r2SCAN+rVV10 gives Ba₈Pd₃As (space group #166) an electric field gradient V_zz at As of 2.70 ×10²¹ V/m², an asymmetry parameter of the electric field gradient at As of 0.00, a magnitude of e²qQ/h at the As site of 20.3 MHz and a highest As NQR frequency of 10.2 MHz.
DFT-r2SCAN predicts that Pt₅Sb₂ (space group #63) has an electric field gradient V_zz at Sb of 7.96 ×10²¹ V/m², an asymmetry parameter of the electric field gradient at Sb of 0.41, a magnitude of e²qQ/h at the Sb site of 105 MHz and a highest Sb NQR frequency of 30.4 MHz.
DFT-r2SCAN gives CaMg₂Ge (space group #129) an electric field gradient V_zz at Ca of 1.68 ×10²¹ V/m², an asymmetry parameter of the electric field gradient at Ca of 0.00, a magnitude of e²qQ/h at the Ca site of 1.66 MHz, a highest Ca NQR frequency of 0.355 MHz, an electric field gradient V_zz at Ge of 6.73 ×10²¹ V/m² and an asymmetry parameter of the electric field gradient at Ge of 0.00.
r2SCAN+rVV10 gives Ag₃Br₃F (space group #63) an electric field gradient V_zz at F of 10.6 ×10²¹ V/m² and an asymmetry parameter of the electric field gradient at F of 0.72.
DFT-r2SCAN gives Zn₂Ga₃ (space group #164) an electric field gradient V_zz at Zn of 2.37 ×10²¹ V/m², an asymmetry parameter of the electric field gradient at Zn of 0.00, a magnitude of e²qQ/h at the Zn site of 7.00 MHz and a highest Zn NQR frequency of 2.10 MHz.
DFT-r2SCAN gives La₆RuPd₂ (space group #14) an electric field gradient V_zz at Ru of -1.79 ×10²¹ V/m², an asymmetry parameter of the electric field gradient at Ru of 0.98, a magnitude of e²qQ/h at the Ru site of 19.9 MHz, a highest Ru NQR frequency of 5.29 MHz, an electric field gradient V_zz at Pd of -8.15 ×10²¹ V/m² and an asymmetry parameter of the electric field gradient at Pd of 0.51.
r2SCAN+U predicts that Cu₃Fe(PO₄)₄ (space group #6) has an electric field gradient V_zz at Fe of 8.57 ×10²¹ V/m² and an asymmetry parameter of the electric field gradient at Fe of 0.17.
DFT-r2SCAN gives Y₃Pd₂Sn₃ (space group #189) an electric field gradient V_zz at Sn of -11.3 ×10²¹ V/m² and an asymmetry parameter of the electric field gradient at Sn of 0.31.
DFT-r2SCAN gives HfCoB4 (space group Pbam) an electric field gradient V_zz at Hf of 3.96 ×10²¹ V/m², an asymmetry parameter of the electric field gradient at Hf of 0.51, a magnitude of e²qQ/h at the Hf site of 323 MHz, a highest Hf NQR frequency of 67.3 MHz, an electric field gradient V_zz at Co of 3.53 ×10²¹ V/m² and an asymmetry parameter of the electric field gradient at Co of 0.86.
DFT-r2SCAN gives TiRuRhZn (space group P4mm) an electric field gradient V_zz at Zn of -0.42 ×10²¹ V/m², an asymmetry parameter of the electric field gradient at Zn of 0.00, a magnitude of e²qQ/h at the Zn site of 1.23 MHz and a highest Zn NQR frequency of 0.370 MHz.
DFT-r2SCAN gives LaAu₇Zn₅ (space group #44) an electric field gradient V_zz at La of -2.33 ×10²¹ V/m², an asymmetry parameter of the electric field gradient at La of 0.04, a magnitude of e²qQ/h at the La site of 11.6 MHz and a highest La NQR frequency of 2.49 MHz.
r2SCAN+rVV10 gives Tl₂GeAs₂S₆ (space group #147) an electric field gradient V_zz at Tl of -4.62 ×10²¹ V/m², an asymmetry parameter of the electric field gradient at Tl of 0.00, an electric field gradient V_zz at Ge of -0.29 ×10²¹ V/m², an asymmetry parameter of the electric field gradient at Ge of 0.00, a magnitude of e²qQ/h at the Ge site of 1.38 MHz and a highest Ge NQR frequency of 0.230 MHz.
DFT-r2SCAN predicts that Ca₂IrAu (space group #123) has an electric field gradient V_zz at Ca of -0.37 ×10²¹ V/m², an asymmetry parameter of the electric field gradient at Ca of 0.00, a magnitude of e²qQ/h at the Ca site of 0.361 MHz and a highest Ca NQR frequency of 0.077 MHz.
DFT-r2SCAN predicts that Mn₂Rh₃In (space group #65) has an electric field gradient V_zz at Mn of 0.73 ×10²¹ V/m², an asymmetry parameter of the electric field gradient at Mn of 0.77, a magnitude of e²qQ/h at the Mn site of 5.80 MHz, a highest Mn NQR frequency of 1.59 MHz, an electric field gradient V_zz at In of 3.10 ×10²¹ V/m² and an asymmetry parameter of the electric field gradient at In of 0.65.
DFT-r2SCAN gives In₂Zr₃OF₁₂ (space group #166) an electric field gradient V_zz at Zr of -5.74 ×10²¹ V/m², an asymmetry parameter of the electric field gradient at Zr of 0.48, a magnitude of e²qQ/h at the Zr site of 24.4 MHz, a highest Zr NQR frequency of 7.04 MHz, an electric field gradient V_zz at O of 0.131 ×10²¹ V/m² and an asymmetry parameter of the electric field gradient at O of 0.00.
DFT-r2SCAN gives Ba₃Cu₄Ga₂ (space group #12) an electric field gradient V_zz at Ga of 5.49 ×10²¹ V/m², an asymmetry parameter of the electric field gradient at Ga of 0.53, a magnitude of e²qQ/h at the Ga site of 22.7 MHz and a highest Ga NQR frequency of 11.9 MHz.
r2SCAN+rVV10 predicts that C₃H₈Cl₄N₂O₂W (space group #14) has an electric field gradient V_zz at W of -37.7 ×10²¹ V/m² and an asymmetry parameter of the electric field gradient at W of 0.15.
DFT-r2SCAN predicts that elpasolite Cs₂KCuF₆ has an electric field gradient V_zz at F of 12.3 ×10²¹ V/m² and an asymmetry parameter of the electric field gradient at F of 0.00.
DFT-r2SCAN gives Sr₁₂Pd₆Bi (space group #204) an electric field gradient V_zz at Pd of 6.02 ×10²¹ V/m², an asymmetry parameter of the electric field gradient at Pd of 0.88, a magnitude of e²qQ/h at the Pd site of 96.0 MHz, a highest Pd NQR frequency of 25.9 MHz and an electric field gradient V_zz at Bi of 0.00 ×10²¹ V/m².
r2SCAN+rVV10 gives YPaS₄ (space group #12) an electric field gradient V_zz at Y of 4.73 ×10²¹ V/m², an asymmetry parameter of the electric field gradient at Y of 0.05, an electric field gradient V_zz at Pa of 28.3 ×10²¹ V/m² and an asymmetry parameter of the electric field gradient at Pa of 0.17.
DFT-r2SCAN predicts that Y₂TaPt₉ (space group #123) has an electric field gradient V_zz at Y of 0.89 ×10²¹ V/m², an asymmetry parameter of the electric field gradient at Y of 0.00, an electric field gradient V_zz at Ta of -5.86 ×10²¹ V/m², an asymmetry parameter of the electric field gradient at Ta of 0.00, a magnitude of e²qQ/h at the Ta site of 449 MHz and a highest Ta NQR frequency of 96.3 MHz.
DFT-r2SCAN predicts that Gd₂W₃O₁₂ (space group #60) has an electric field gradient V_zz at Gd of 4.34 ×10²¹ V/m², an asymmetry parameter of the electric field gradient at Gd of 0.27, a magnitude of e²qQ/h at the Gd site of 133 MHz and a highest Gd NQR frequency of 67.5 MHz.
DFT-r2SCAN predicts that V₃AsO₉ (space group #9) has an electric field gradient V_zz at As of -24.6 ×10²¹ V/m², an asymmetry parameter of the electric field gradient at As of 0.07, a magnitude of e²qQ/h at the As site of 185 MHz and a highest As NQR frequency of 92.7 MHz.
DFT-r2SCAN gives Ag₃AsSe₃ (space group #161) an electric field gradient V_zz at Se of 28.8 ×10²¹ V/m² and an asymmetry parameter of the electric field gradient at Se of 0.21.